* Mo(110) with half a monolayer of O adsorbed at three-fold hollows in a (2×1) pattern, C atom (bonded to H, C and N; one of 2 alike) of intact adsorbed 1,3-dimethylimidazol-2-ylidene, 0.89 nm⁻² coverage: r2SCAN ΔSCF on r2SCAN+rVV10 geometries (remark: not checked against measurements) core-level C 1s binding-energy shift (relative to C bonded to H, C and N in gaseous IMe, after adding the adsorbate-free surface's work function) 0.03 eV, initial-state part of the C 1s shift (relative to C bonded to H, C and N in gaseous IMe, after adding the adsorbate-free surface's work function) 2.02 eV, final-state (screening) part of the C 1s shift (relative to C bonded to H, C and N in gaseous IMe, after adding the adsorbate-free surface's work function) -1.99 eV
* SiMe3F adsorbed on hydroxylated monoclinic ZrO2(-111), with 4.5 bridging OH per nm², coverage 0.75 per nm², reacted: split into SiC3H9 (on O) and F (on Zr), 1 Si-F bond opened: ωB97M-V//r2SCAN+rVV10 (remark: not checked against measurements; other products may be lower) reactive adsorption energy from the gas (negative if exothermic) -1.37 eV
* α-PbO2-type TiO2 with 2 W for Ti and 1 Ti vacancy in 8 formula units, stress-free P1 structure, lowest-energy arrangement identified: r2SCAN+rVV10 (remark: not checked against measurements; the α-PbO2-type cell's phonons weren't tested) mean bond length of W 1.876 Å, effective coordination number of W 5.2, mean bond length of Ti 1.931 Å, effective coordination number of Ti 5.2
* ZrF4(100) in the β phase, ligand transfer F* + Si(CH3)4 → CH3* + SiF(CH3)3, which hands CH3 to a top Zr atom (originally bonded to 6 F), simulation cell with a 1.54 nm² cross-section parallel to the surface: HSE06-D3(BJ)//r2SCAN+rVV10 (remark: not checked against measurements) adsorption energy before reaction (negative if bound) -0.53 eV, reaction energy (from the separated reactants to the separated products) 0.71 eV, reaction energy (from the separated reactants to the adsorbed products, before desorption) -0.24 eV, desorption energy of the gaseous product 0.95 eV
* B-doped monoclinic HfO2 (P21/c) with B on 6.25% of cation sites and charge-compensating vacancies on 1.56% of O sites, zero pressure, one Hf30B2O63 SQS: HSE06 on r2SCAN+rVV10 geometries (remark: not checked against measurements) calculated band gap (counting any defect levels) 5.66 eV
* quartz (silica) (P3221), F–F defect pair (F(i)–F(i)), charge -1, spin 1/2, about C1 symmetry, nucleus: Si with 4 O at 1.60 to 1.63 Å, 3.44 Å from the atom with the most spin: r2SCAN on HSE06 geometries (remark: this charge is never the stable one; HSE06, which gave the structure, may spread the hole too far; the isotropic part lacks core polarization) isotropic ²⁹Si hyperfine coupling a 16.3 MHz, axial ²⁹Si hyperfine coupling b (A∥ = a + 2b) -0.70 MHz
* amorphous InGaZnO4 (cooled at 270 K/ps), O atom (bonded to 3 In and 1 Zn; 3.33 Å from the defect) at an O vacancy holding one H (charge -1; as H on metal; the missing O was bonded to 2 In and 2 Ga; nearest metals Ga at 1.8 Å, Ga at 2.3 Å, In at 2.5 Å, Zn at 3.4 Å and In at 3.5 Å): LAK on r2SCAN geometries (remark: such values missed their lab check; a learned potential made the glass; the structure isn't a minimum in HSE06; it may ionize in a larger cell; metals trap two of the electrons, and in HSE06 such forms are almost never as stable as charge +1; includes a lasting rearrangement of the glass) quadrupole coupling C_Q of ¹⁷O -1.66 MHz
* F-terminated Si(111) (one F per surface Si atom), etch step (*Si)3SiF + H2O(g) → (*Si)2SiF(OH) + *SiH (H2O breaking the Si-Si back bond), computational cell spanning 1.15 nm² in the surface plane: transition-state theory on HSE06-D3(BJ)//r2SCAN+rVV10 (remark: r2SCAN+rVV10 missed its lab check on barriers) log10 of the rate of crossing the barrier in s⁻¹ (from the gas at 1 Torr, per free site, 25 °C) -19.1, log10 of the rate of crossing the barrier in s⁻¹ (from the gas at 1 Torr, per free site, 250 °C) -10.0, log10 of the rate of crossing the barrier in s⁻¹ (from the gas at 1 Torr, per free site, 600 °C) -4.9, log10 of the rate constant of crossing the barrier in s⁻¹ (from the adsorbed state, 25 °C) -11.8
* gas-phase reaction Zr(NMe2)3(OAc) → Zr(NMe2)3 + OAc: a collision-limit estimate on r2SCAN-D4//PBE0-D3(BJ) (remark: not checked against measurements; the functionals disagree widely) log10 of an upper bound on the high-pressure rate constant in s⁻¹ (200 °C) -36.2, log10 of an upper bound on the high-pressure rate constant in s⁻¹ (300 °C) -26.5, log10 of an upper bound on the high-pressure rate constant in s⁻¹ (400 °C) -19.6
* amorphous In-Ga-Zn oxide (In:Ga:Zn = 2:1:1), O atom (neighbours Ga at 1.84 Å (which has 3 O), Ga at 1.89 Å (4 O), In at 2.18 Å (6 O); 3.28 Å from the defect) at an O vacancy (charge +1; the missing O was bonded to 1 Ga and 2 Zn; nearest metals Ga at 1.8 Å, Zn at 2.0 Å, Zn at 2.8 Å, Zn at 3.0 Å and Zn at 3.3 Å): DFT (r2SCAN) (remark: not checked against measurements; a learned potential made the glass; this form is never the stable one in HSE06) isotropic ¹⁷O hyperfine coupling -43.0 MHz, principal ¹⁷O hyperfine value (smallest in size) -31.5 MHz, principal ¹⁷O hyperfine value (middle in size) -32.1 MHz, principal ¹⁷O hyperfine value (largest in size) -65.6 MHz
* interface-adjacent As vacancy in the Al2O3/In0.5Ga0.5As(001) heterostructure with a cation-terminated In0.5Ga0.5As surface, 1.9 Å deep in In0.5Ga0.5As from its bottom cation-terminated (001) interface with Al2O3 (interface 2), site with 2 Ga and 2 In nearest neighbors: hybrid DFT (HSE06) (remark: one site in one model; includes a wider rearrangement of the stack; this method missed its lab check) effective correlation energy U (charge 0) -0.17 eV, effective correlation energy U (charge -1) 1.03 eV
* polar orthorhombic (Pca21) Hf0.5Zr0.5O2 with Mg on 3.12% of the cation sites and compensating vacancies on 1.56% of the O sites, clamped to the polar phase's (111) plane at -3% biaxial strain, in its own lowest orientation, one quasi-random Zr16Hf15MgO63 cell: DFT (LDA) (remark: not checked against measurements) energy relative to the polar Pca21 film 0.0 meV per formula unit